Computed values

At the TASK level, a Si vacancy with added H near the interface of HfSiO4 on Si(001) (d = 3.1 Å into Si, interface 1: upper Si(001)/HfSiO4) (remark: one site in one model; shallow levels aren't counted; includes a wider rearrangement of the stack; its depth differs with its charge) shows a thermodynamically stable charge state with the Fermi level at the Si valence band maximum of 1 e and a defect charge state with the Fermi level at the Si conduction band edge of -1 e. According to HISS, a silicon monovacancy near the interface of SiO2 with the (111) face of silicon (Δz = 7.8 Å into Si from interface 2, site with coordination 4 (all Si)) (remark: one site in one model; shallow levels aren't counted; a nearby site is lower; a lower state of another sort isn't counted) has a thermodynamically stable charge state with the Fermi level at the Si valence band maximum of 2 e and a defect charge state with the Fermi level at the Si conduction band edge of -2 e.